First-principles data

* amorphous HfO2 with a starting OH coverage of 6.7 nm⁻² and an adsorbed HF loading of 5.0 nm⁻², 1.20 nm² cell: HSE06//r2SCAN+rVV10 (remark: a rebuilt layer, which a real surface needn't reach; one patch of a glass that a learned potential made) shift of the vacuum level from the unmodified surface, relative to the potential deep in the slab 0.65 eV
* activated complex in the gas-phase reaction between CH3C(O)OH and Si(OCH3)(OSiH3)3 yielding Si(OH)(OSiH3)3 and CH3OC(CH3)O, singlet path; second reactant: a molecular model of a methoxy group; surface modeled: silica: ωB97X-D3(BJ) abs(ν_imag) 670 1/cm, Σq_Hirshfeld (atoms of reactant 1) -0.10 e
* m-phase ZrO2 (P21/c) containing aluminum at 6.25% and tantalum at 6.25% of all cations, clamped to the polar phase's (001) plane at -2% biaxial strain, in its own lowest orientation, one quasi-random Zr28Al2Ta2O64 cell: r2SCAN+rVV10 mean net Bader charge of Al 2.60 e, mean net Bader charge of Zr 2.68 e, mean net Bader charge of Ta 3.04 e, mean net Bader charge of O -1.35 e
* gas-phase reaction Ni(CO)3(PH3) → Ni(CO)3 + PH3: PBE0-D3(BJ) length of the Ni-P bond to the dissociating ligand before dissociation 2.191 Å, total Wiberg-Mayer bond index to the leaving ligand 0.30, compliance-based force constant of the bond that breaks 124 N/m, Bader fragment charge of the leaving ligand before dissociation 0.14 e, bond snapping energy (electronic, unrelaxed fragments) 137 kJ mol⁻¹
* cubic rocksalt (B1) ZnO with 16.7% magnesium substitution on the cation sublattice, stress-free, one quasi-random Zn40Mg8O48 cell: r2SCAN+rVV10 mean net Bader charge of Zn 1.33 e, mean net Bader charge of Mg 1.75 e, mean net Bader charge of O -1.40 e
* reaction of Al(N(CH3)2)3* with TaBr5* to form Al(N(CH3)2)3Br* and TaBr4* on Al-terminated Al3Ta(110): harmonic transition-state theory on optB88-vdW//rev-vdW-DF2 (remark: the same calculation in rev-vdW-DF2 missed its lab check on barriers) lg(kf/s⁻¹) at 200 °C, site-normalised, unit coverages 2.3, lg(kf/s⁻¹) at 300 °C, site-normalised, unit coverages 4.3, lg(kf/s⁻¹) at 400 °C, site-normalised, unit coverages 5.6, common logarithm of the rate constant of the back reaction in s⁻¹ per site, at 300 °C and unit coverages -1.6
* baddeleyite (ZrO2), Ge at the Zr position, net spin 1 μB at charge -1 and 0 μB at charge -2: DFT-HSE06 (remark: one charge is never the lowest (negative U); such values missed their lab check) E_rel (q = -1, from the q = -2 geometry) 1.16 eV, S (q = -1, from the q = -2 geometry) 21, ħΩ (charge -1, -1/-2 configuration coordinate) 49 meV, E_rel (q = -2, from the q = -1 geometry) 1.12 eV, S (q = -2, from the q = -1 geometry) 22, ħΩ (charge -2, -1/-2 configuration coordinate) 45 meV
* fluorine-covered α-cristobalite SiO2(101) at 4.9 F atoms/nm², etch step (*O)SiF3 + H(g) → *OH + SiF3(g) (H• breaking the last Si-O back bond, from the O side; once the site has reacted with 2 HF), 1.63 nm² cell: rev-vdW-DF2//r2SCAN+rVV10 (remark: not checked against measurements; a better way to the gas may need less) energy required to desorb the volatile reaction product 0.46 eV
* symmetric Σ17 (334) tilt boundary about [1-10] in rock-salt-structured TiN: DFT-r2SCAN (remark: not checked against measurements) separation work with plain, relaxed crystal surfaces as the final state 4.35 J m⁻², perfect-crystal cleavage energy for the planes of the boundary 6.64 J m⁻²
* gaseous bis(1-dimethylamino-2-methyl-2-propoxo)nickel (Ni(dmamp)2), C atom (bonded to O and 3 C; one of 2 alike), isolated molecule: r2SCAN+rVV10 C-O bond distance 1.40 Å, shortest C–C bond length 1.53 Å, max. C-C bond distance 1.54 Å
* 180° domain wall on the (31-40) plane in wurtzite CdS, an IDB* with a kink every 3½ cells, whose step moves those kinks, at +3% biaxial strain across the polar axis: r2SCAN+rVV10 (remark: this method missed its lab check) excess thickness due to the domain wall 10 pm
* reaction Ta((CH3)3CN)(N(CH3)2)2(NH)* → Ta((CH3)3CN)(N(CH3)2)2* + NH* on N-terminated ε-TaN(10-11): RPBE//rev-vdW-DF2 reaction barrier measured from the adsorbed reactant 1.14 eV
* tetragonal BaTiO3 (P4mm), W at the Ba position, with the pure elements as reservoirs: rev-vdW-DF2 with HSE06 band edges (remark: the perfect host is probably unstable at 0 K; not checked against measurements) formation energy with the Fermi level at midgap 2.89 eV, favored charge state for the Fermi level at the gap center 4 e
* amorphous Al2O3 bearing 7.2 OH groups per square nanometer, I atom (bonded to Ti; accepting an H bond from O; one of 3 alike) of intact adsorbed TiI4, coverage 0.90 per nm²: HSE06 ΔSCF on r2SCAN+rVV10 geometries (remark: not checked against measurements; one small patch, and a learned potential made the glass; the surface is metastable, as it has a lower form; partly dissociated, with a bond stretched by over 18%; a bond of the surface opens) core-level I 3d5/2 binding-energy shift (relative to I bonded to Ti in gaseous titanium tetraiodide) -2.27 eV
* the reaction HF* + O* → OH* + F* on Mo(111): rev-vdW-DF2 (remark: not checked against measurements) ΔE of reaction with adsorbates at infinite separation -0.89 eV
* reaction Ni(cyclo[C(CHCH3)CHCHCHCH])(EtCp)* → Ni(EtCp)* + cyclo[C(CHCH3)CHCHCHCH]* on Al/Ni-terminated NiAl(110): optB88-vdW//rev-vdW-DF2 (remark: the same calculation in rev-vdW-DF2 missed its lab check; no saddle, as the path falls straight to the products) peak energy of the proposed reaction pathway with respect to the adsorbed reactant 0.14 eV
* cubic Mo3Si (Pm-3n), interstitial B atom: r2SCAN + defect scattering theory (remark: not checked against measurements) dρ_0/dc (c → 0) 14.3 μΩ cm per at.%
* trigonal W2C (P-31m), Si at the C position, the lowest of the inequivalent sites: RPBE on r2SCAN geometries (remark: not checked against measurements) dissolution energy of Si with bulk Si and diamond as reference states 3.41 eV
* decomposition of surface-bound CH3N(CH2)CH3 to surface-bound CH3N(CH)CH3 and hydrogen adatom on Ru(0001): harmonic transition-state theory on RPBE//rev-vdW-DF2 log₁₀ of the forward rate constant kf (s⁻¹) at 200 °C 10.3, log₁₀ of the forward rate constant kf (s⁻¹) at 300 °C 10.8, log₁₀ of the forward rate constant kf (s⁻¹) at 400 °C 11.1, common logarithm of the rate constant of the back reaction in s⁻¹ per site, at 300 °C and unit coverages 7.8
* hydrogen-passivated Si0.5Ge0.5(100)-2×1 surface (one H on each dimer atom), S atom (in F4S, which has no bond to the surface; bonded to 4 F) of reacted SF6 (split into F4S (with no bond to the surface) and 2 × F (on Si)), coverage 0.82 per nm²: r2SCAN on r2SCAN+rVV10 geometries (remark: one random arrangement of the alloy; other products may be lower) ground-state partial charge on S from Bader analysis 2.62 e
* non-crystalline In–Ga–Zn oxide with [In]:[Ga]:[Zn] = 3:1:2, O atom (bonded to 3 In and 1 Zn; 3.56 Å from the defect) at an O vacancy (charge +2; the missing O was bonded to 3 In and 1 Zn; nearest metals Zn at 1.9 Å, In at 1.9 Å, In at 2.6 Å, In at 2.9 Å and In at 3.0 Å): LAK on r2SCAN geometries (remark: such values missed their lab check; a learned potential made the glass; the sign means little, as η is near 1) ¹⁷O quadrupole coupling C_Q (eQV_zz/h) -2.07 MHz
* a-In2O3, O atom (bonded to 4 In; 2.96 Å from the defect) at interstitial H (charge +1; as a hydroxyl; nearest metals In at 2.4 Å, In at 2.4 Å, In at 2.8 Å, In at 2.9 Å and In at 3.3 Å): HSE06 on r2SCAN geometries (remark: such values missed their lab check; a learned potential made the glass) ¹⁷O quadrupole coupling C_Q (eQV_zz/h) 4.58 MHz
* non-crystalline In–Ga–Zn oxide with [In]:[Ga]:[Zn] = 4:1:1, O atom (bonded to 2 In and 1 Ga; 1.81 Å from the defect) at interstitial H (charge -1; as a hydroxyl; nearest metals Zn at 2.3 Å, Ga at 2.5 Å, In at 2.5 Å, Zn at 2.7 Å and Ga at 2.8 Å): HSE06 on r2SCAN geometries (remark: such values missed their lab check; a learned potential made the glass; it may ionize in a larger cell; metals trap two of the electrons, and in HSE06 such forms are almost never as stable as charge +1; the sign means little, as η is near 1) ¹⁷O quadrupole coupling C_Q (eQV_zz/h) 3.92 MHz
* a-GaZnO (Ga:Zn = 1:1), O atom (bonded to 2 Ga and 1 Zn; 3.69 Å from the defect) at interstitial H (charge -1; as H on metal; nearest metals Zn at 1.6 Å, Ga at 2.2 Å, Ga at 2.4 Å, Ga at 2.9 Å and Ga at 3.0 Å): DFT-r2SCAN (remark: such values missed their lab check; a learned potential made the glass; usually not the lowest form at this charge) ¹⁷O quadrupole coupling C_Q (eQV_zz/h) 5.08 MHz, quadrupolar asymmetry parameter ηQ 0.55